Calculated properties

compound, symmetry, case, theory, remark, result
Cs2CaCd2O4, "C2/m, No. 12", "N replacing O (NO) (6-fold site), site fraction 1/12", LDA, -, net μ_spin per cell 1 Bohr magnetons; maximum site-projected spin moment 0.547 Bohr magnetons
Ac2ZnMnO6, "C2/m, No. 12", "neutral O vacancy defect (VO) (site 1 of 2), 30 atoms per supercell, pure elements as reference", PBEsol, -, defect formation enthalpy ΔHf 4.3 eV
SrAu2SiTe3Se, P1, -, PBEsol, -, formation enthalpy -0.5 eV per atom
Ir2CoAl, -, "(11-20) slab, thickness ≈ 8 Å", HSE06, -, calculated bandgap energy 0.0 eV
CaV2O6, "C2/c, No. 15", -, PBEsol, -, calculated direct band gap 3.173 eV
LaIrAl6, "P4/mmm, No. 123", "Zr replacing La (ZrLa), site fraction 1/4", mBEEF, doubtful: it includes the strain energy of another functional's geometry, energy of substitution 1.7 eV
(11-20) La2PdAgGe2 surface, "P-6m2, No. 187", d_slab = 8.8 Å, WC, -, density of electronic states g(E) within roughly 0.2 eV on either side of the Fermi level 0.827 states/eV per atom
(100) Sc2Pd2Ga surface, "Immm, No. 71", d_slab = 6.4 Å, SevenNet-0 (machine-learned potential), -, surface energy 1.1 J/m2
(101) SrCo2Sb2 surface, "I4/mmm, No. 139", d_slab = 4.0 Å, r2SCAN, -, surface energy 0.7 J/m2
Ti7WC6N2, "Pm, No. 6", "Mo replacing Ti (MoTi) (site 1 of 7), site fraction 1/14", PBEsol, -, density of electronic states g(E) within roughly 0.4 eV on either side of the Fermi level 0.332 states/eV per atom
(110) ZrPdNiSn surface, "F-43m, No. 216", d_slab = 9.1 Å, LDA, -, density of electronic states g(E) within roughly 0.2 eV on either side of the Fermi level 0.728 states/eV per atom
Hf2Zr3S7Se3, Cm, "sheet, 1 layer", rVV10, -, calculated direct band gap 0.828 eV